| Crystal | System | Functional | Remark | Result |
|---|---|---|---|---|
| a shorted capacitor of wurtzite ZnO (0001) between Ir(111) electrodes | 8 cation planes thick, fcc Ir strained to fit the film, abrupt single-domain model | r2SCAN+rVV10 | not checked against measurements | out-of-plane strain in the film's middle (relative to the bulk at the same in-plane lattice) 0.3 %; mean out-of-plane polar cation-anion offset in the bulk 0.63 Å |
| short-circuited ZrB2(0001)/GaN(0001)/ZrB2(0001) capacitor with a wurtzite film and B-terminated electrodes | 8 cation layers thick, AlB2-type ZrB2 strained to match the film, abrupt interfaces, single domain | r2SCAN+rVV10 | not checked against measurements | out-of-plane strain in the film's middle (relative to the bulk at the same in-plane lattice) 0.0 %; mean out-of-plane polar cation-anion offset in the bulk 0.64 Å |
| polar tetragonal (P4mm) PbTiO3(001) slab between the (001) faces of two short-circuited silver electrodes | 17 cation planes thick, ending in PbO, fcc Ag strained to fit the film, abrupt single-domain model | r2SCAN+rVV10 | not checked against measurements; the electrode is strained by up to 5.0% | out-of-plane strain in the film's middle (relative to the bulk at the same in-plane lattice) -3.0 % |
| tetragonal PbTiO3(001) film (space group P4mm) between two short-circuited IrO2-terminated SrIrO3(001) electrodes | 17 cation planes with PbO outermost, SrIrO3 (Pm-3m perovskite) strained to the film's in-plane cell, sharp-interface monodomain model | r2SCAN+rVV10 | not checked against measurements | out-of-plane strain in the film's middle (relative to the bulk at the same in-plane lattice) -1.9 %; mean out-of-plane polar cation-anion offset in the bulk 0.41 Å |
| tetragonal PbTiO3(001) film (space group P4mm) between two short-circuited SrO-terminated SrRuO3(001) electrodes | 21 cation planes with TiO2 outermost, SrRuO3 (Pm-3m perovskite) strained to the film's in-plane cell, sharp-interface monodomain model | r2SCAN+rVV10 | not checked against measurements | out-of-plane strain in the film's middle (relative to the bulk at the same in-plane lattice) -3.8 %; mean out-of-plane polar cation-anion offset in the bulk 0.41 Å |
| short-circuited capacitor of tetragonal P4mm BaTiO3(001) with Co-terminated CoAl(001) electrodes | 16 cation planes thick, ending in TiO2 below and BaO above, CsCl-type CoAl strained to fit the film, abrupt single-domain model, polarized away from the top interface | r2SCAN+rVV10 | not checked against measurements | out-of-plane strain in the film's middle (relative to the bulk at the same in-plane lattice) -0.5 %; mean out-of-plane polar cation-anion offset in the bulk 0.14 Å |
| VN(001)/P4mm-KNbO3(001)/VN(001) capacitor under short-circuit boundary conditions | 17 cation planes thick, ending in NbO2, rock-salt VN strained to fit the film, abrupt single-domain model | r2SCAN+rVV10 | not checked against measurements | out-of-plane strain in the film's middle (relative to the bulk at the same in-plane lattice) -0.2 %; mean out-of-plane polar cation-anion offset in the bulk 0.14 Å |
| thin-film Al0.67Sc0.33N(0001) capacitor (wurtzite phase, SrO-terminated SrMoO3(001) electrodes, short-circuited) | 8 cation planes thick, ordered alloy with zigzag chains of the rarer cation, cubic perovskite SrMoO3 strained to fit the film, abrupt single-domain model | r2SCAN+rVV10 | not checked against measurements; an electrode reconstructed | out-of-plane strain in the film's middle (relative to the bulk at the same in-plane lattice) -2.0 % |